Computed values

| formula | space group | case | functional | relaxation volume in charge state +1 with the Fermi level at the valence band maximum [Å3] | charge-state +1 relaxation volume, Fermi level pinned to the conduction band edge [Å3] | (dE_f/dε_∥)_min over orientations, (001) biaxial strain, tension positive, q = +1, EF = E_VBM [meV/%] | largest (most positive) strain derivative of the formation energy among defect orientations, (001) biaxial tension, charge state +1, Fermi level at the valence band maximum [meV/%] | strain sensitivity of the defect formation energy under [110] uniaxial tensile stress, signed minimum over orientations (q = +1, Fermi level at VBM) [meV/%] | strain coefficient of the formation energy (tension positive) for uniaxial loading along [110] with free lateral relaxation, most positive over orientations, charge +1, Fermi level at EV [meV/%] |
|---|---|---|---|---|---|---|---|---|---|
| diamond cubic Si | Fd-3m | Te on Si's site next to interstitial Cl, in its lowest form at each charge | r²SCAN | 32.1 | 29.3 | -269 | -228 | -224 | -28 |